Simulation summary

When CoAg4Al3 (space group Pm, no. 6) (on the lattice of CoAg4Cu3) is calculated with r²SCAN, the electronic density of states near the Fermi level (within about 0.4 eV) is 0.352 states/eV per atom and the largest atomic spin magnetic moment is 1.260 μB.

We ran LDA on TaNbMo14 (space group Cmmm) and found that its electronic density of states near the Fermi level (within about 0.4 eV) is 0.590 states/eV per atom.

We ran r²SCAN on Ta5C6 (space group Cmmm, no. 65) (on the lattice of Ta5B6) and found that its electronic density of states near the Fermi level (within about 0.4 eV) is 0.317 states/eV per atom.

When Ni5CuSb2 (space group R3m, no. 160) (R3m order with 75% unlike pairs) is calculated with r²SCAN, the electronic density of states near the Fermi level (within about 0.4 eV) is 0.647 states/eV per atom and the ΔE relative to the R-3m ordered structure (100% unlike pairs) is 64.23 meV atom⁻¹.